CH₃* on F-precovered Ru(0001), 11.8 F nm⁻², supercell area of 1.02 nm² by rev-vdW-DF2 => q_Bader(ads) -0.04 e, change in surface work function after adsorption -0.04 eV, largest harmonic frequency of the adsorbed species 3008 cm^-1
SiHCl₃/CoSi₂(111) (Si-terminated, Si precoverage 16.1 nm⁻²), supercell area of 1.12 nm² by rev-vdW-DF2 => q_Bader(ads) -0.04 e, change in surface work function after adsorption -0.35 eV, largest harmonic frequency of the adsorbed species 2233 cm^-1
dicobalt hexacarbonyl tert-butylacetylene adsorbed on bare rutile TiO2(110), molecularly adsorbed at 0.65 per nm² by r2SCAN+rVV10 => total Bader charge summed over the adsorbate atoms, net of nuclear charge 0.03 e, ΔE_vac on adsorption -1.06 eV
trisilylamine adsorbed on clean Cu(100), molecularly adsorbed at 0.99 per nm² by r2SCAN+rVV10 (remark: at best metastable, as a reacted form is lower in r2SCAN+rVV10) => total Bader charge summed over the adsorbate atoms, net of nuclear charge -0.19 e, Φ(with adsorbate) − Φ(without adsorbate) -0.26 eV
HfCp(NMe2)3 adsorbed on bare Ni(111), coverage 1.20 per nm², intact by r2SCAN+rVV10 (remark: partly dissociated, with a bond stretched by over 18%) => total Bader charge summed over the adsorbate atoms, net of nuclear charge -0.08 e, Φ(with adsorbate) − Φ(without adsorbate) -1.66 eV, magnitude of the net Hirshfeld spin moment on the adsorbate 0.16 μB
MoO₂Cl₂* on Al-precovered Mo(321), 5.4 Al nm⁻², supercell area of 1.11 nm² by rev-vdW-DF2 (remark: it may split as it lands) => q_Bader(ads) -3.24 e, change in surface work function after adsorption 0.03 eV, largest harmonic frequency of the adsorbed species 541 cm^-1
Al(EtCp)Cl adsorbed on Al-terminated NiAl(100) by rev-vdW-DF2 (remark: an adsorbate's ring lies on the surface, and has nearly left its metal; some starts fell apart, so it may be short-lived) => q_Bader(ads) -3.15 e, change in work function due to adsorption of one adsorbate per 1.0 nm² -0.10 eV, largest harmonic frequency of the adsorbed species 2993 cm^-1
MgCp2 adsorbed on bare GaAs(110), molecularly adsorbed at 0.74 per nm² by r2SCAN+rVV10 (remark: partly dissociated, with a bond stretched by over 18%) => total Bader charge summed over the adsorbate atoms, net of nuclear charge 0.22 e, ΔE_vac on adsorption -0.36 eV
atomic O adsorbed on Ru/Si-terminated CsCl-type RuSi(110) precovered with 6.2 CO per nm², supercell area of 0.97 nm² by rev-vdW-DF2 => q_Bader(ads) -1.50 e, change in surface work function after adsorption 0.06 eV, largest harmonic frequency of the adsorbed species 505 cm^-1
O₃ adsorbed on PF₃-precovered Ir(111) with 2.9 PF₃ per nm², supercell area of 1.03 nm² by rev-vdW-DF2 (remark: a stray imaginary mode, so a lower structure may lie near; an adsorbed state may be short-lived; it may split as it lands) => q_Bader(ads) -0.87 e, change in surface work function after adsorption 0.16 eV, largest harmonic frequency of the adsorbed species 685 cm^-1
SiO adsorbed on Si-terminated Mo₃Si(110) precovered with 11.8 O per nm², supercell area of 1.35 nm² by rev-vdW-DF2 (remark: the surface itself rearranges; the layer rearranges into a higher form than its reference, and a lower one may exist; the layer has a lower arrangement that the search missed) => q_Bader(ads) -0.80 e, change in surface work function after adsorption 0.07 eV, largest harmonic frequency of the adsorbed species 707 cm^-1
WCl₆ on Si-terminated tetragonal WSi₂(112) with 14.5 preadsorbed Si atoms/nm², supercell area of 1.24 nm² by rev-vdW-DF2 (remark: the layer rearranges into a lower form than its reference; an adsorbed state may be short-lived; the search may have missed a lower arrangement of the layer) => q_Bader(ads) -1.23 e, change in surface work function after adsorption 0.67 eV, largest harmonic frequency of the adsorbed species 382 cm^-1
adsorbed H₂ on RhAl(110) (mixed Al/Rh termination, H precoverage 13.8 nm⁻²), supercell area of 1.01 nm² by rev-vdW-DF2 => q_Bader(ads) 0.00 e, change in surface work function after adsorption -0.01 eV, largest harmonic frequency of the adsorbed species 4279 cm^-1
OH adsorbed on clean tetragonal W₂N(001) (β-Mo₂N type), molecularly adsorbed at 0.68 per nm² by r2SCAN+rVV10 (remark: the clean slab may have lower forms; the surface is metastable, as it has a lower form; a bond of the surface opens) => total Bader charge summed over the adsorbate atoms, net of nuclear charge -0.64 e, Φ(with adsorbate) − Φ(without adsorbate) -0.11 eV, magnitude of the net Hirshfeld spin moment on the adsorbate 0.00 μB
InMe3 adsorbed on Si(111), with one OH on each top Si atom, molecularly adsorbed at 0.87 per nm² by r2SCAN+rVV10 (remark: an idealized termination; at best metastable, as a reacted form is lower in r2SCAN+rVV10) => total Bader charge summed over the adsorbate atoms, net of nuclear charge 0.00 e, ΔE_vac on adsorption 0.37 eV
Ni(tmeda)Cl2 adsorbed on Ni/Si-terminated NiSi(111) precovered with 5.2 CH3 per nm², 1.54 nm² cell, tmeda: tetramethylethylenediamine by rev-vdW-DF2 => q_Bader(ads) -0.10 e, change in surface work function after adsorption -1.48 eV, largest harmonic frequency of the adsorbed species 3087 cm^-1
atomic H adsorbed on Al-terminated RuAl(100) precovered with 3.1 (Cp) per nm², supercell area of 1.61 nm² by rev-vdW-DF2 => q_Bader(ads) -0.73 e, change in surface work function after adsorption 0.11 eV, largest harmonic frequency of the adsorbed species 1618 cm^-1
atomic O on tetragonal-phase MoSi₂(112), Si termination, precovered by 9.7 CO groups per nm², supercell area of 1.24 nm² by rev-vdW-DF2 (remark: the surface itself rearranges; an adsorbed state may be short-lived; the layer has a lower arrangement that the search missed; may include a further rebuilding of the surface) => q_Bader(ads) -1.59 e, change in surface work function after adsorption -0.24 eV, largest harmonic frequency of the adsorbed species 592 cm^-1
NH₂ adsorbed on the MeCp-precovered Rh(111) surface (1.9 MeCp/nm²), supercell area of 1.57 nm² by rev-vdW-DF2 => q_Bader(ads) -0.27 e, change in surface work function after adsorption -0.14 eV, largest harmonic frequency of the adsorbed species 3410 cm^-1
Si2Cl6 adsorbed on Ni-terminated δ-Ni2Si(100) (axes b < a < c) precovered with 1.9 CH2CHCH2 per nm², 1.05 nm² cell by rev-vdW-DF2 => q_Bader(ads) -0.09 e, change in surface work function after adsorption -0.41 eV, largest harmonic frequency of the adsorbed species 583 cm^-1
EtSH adsorbed on GaN(10-10), with one NH2 on each top Ga and one H on each top N, molecularly adsorbed at 1.01 per nm² by r2SCAN+rVV10 => total Bader charge summed over the adsorbate atoms, net of nuclear charge -0.04 e, ΔE_vac on adsorption 0.24 eV
MoF6 adsorbed on θ-TaN(0001), with a full layer of NH in the places of the next N, coverage 1.12 per nm², intact by r2SCAN+rVV10 (remark: an idealized termination; a bond of the surface opens) => total Bader charge summed over the adsorbate atoms, net of nuclear charge -1.66 e, Φ(with adsorbate) − Φ(without adsorbate) 2.66 eV, magnitude of the net Hirshfeld spin moment on the adsorbate 0.99 μB
AlH3(N(CH3)3) adsorbed on Al/Ir-terminated IrAl(110) precovered with 9.8 F per nm², 1.02 nm² cell by rev-vdW-DF2 (remark: the surface itself rearranges; a bond is so stretched that an adsorbate may be little more than its pieces; the layer rearranges into a lower form than its reference; it may split as it lands; the layer has a lower arrangement that the search missed; the search may have missed a lower arrangement of the layer; may include a further rebuilding of the surface) => q_Bader(ads) 1.07 e, change in surface work function after adsorption -1.89 eV, largest harmonic frequency of the adsorbed species 3085 cm^-1
Ni(C₂H₄)Cl/Ni₂Al₃(101̄1) (Al-terminated) by rev-vdW-DF2 (remark: a bond is so stretched that an adsorbate may be little more than its pieces) => q_Bader(ads) -3.32 e, change in work function due to adsorption of one adsorbate per 1.21 nm² 0.38 eV, largest harmonic frequency of the adsorbed species 2946 cm^-1